| compound | space group | case | method | V/N [Å^3/atom] |
|---|---|---|---|---|
| In2B3P5 | Imm2 | - | GGA-PBEsol | 16 |
| barium carbodiimide | R-3m | +0.5% biaxial strain in the (0001) plane | GGA-PBEsol | 20 |
| K2PbI4 | C2/m | - | GGA-PBEsol | 42 |
| antiperovskite Sr3SnO | Pm-3m | -1.6% uniaxial strain along [001] | SCAN | 27 |